DFT results

Compound & Space group & Functional & Result \\
\hline
ZrTa2W & P4/mmm & r²SCAN & shortest Ta–W distance 2.78 Å; shortest Zr–Ta distance 3.02 Å \\
ScPt$_3$Ga$_3$ & R$\bar{3}$ & r²SCAN & DOS at the Fermi level (SOC included) 0.26 per eV per atom \\